Simulation summary

Compound; Case; Theory; Remark; Adsorption-induced change in the spin magnetic moment of the ferromagnetic slab [μB per molecule]
bare Co(0001); ordered monolayer of the thiol C2H6S (R-SH → RS* + ½ H2, R = ethyl), 5.44 molecules per nm², 2 per cell; r2SCAN+rVV10 on rev-vdW-DF2 geometries; "not checked against measurements; uncertain by about 0.2 μB"; 0.0